Computed values

| compound | system | functional | remark | result |
|---|---|---|---|---|
| gaseous GeH2⁺ | doublet, in loosely held pieces, cation of: germylene | ωB97X-D3(BJ) | - | minimum Ge-H distance 2.189 Å; hydrogen–germanium–hydrogen angle 20 deg |
| gaseous GeH3(SiH3)⁻ | doublet, anion of: (silyl)germane | ωB97X-D3(BJ) | the ion is at best metastable | center-to-ligand d_min(Ge–H) 1.569 Å; longest Ge–H distance from the central atom to a ligand 1.619 Å; distance between Ge and Si 2.577 Å; minimum bond angle θ(H–Ge–H) 100 deg; largest H–Ge–H bond angle 101 deg; smallest angle subtended at germanium by its hydrogen and silicon neighbours 105 deg |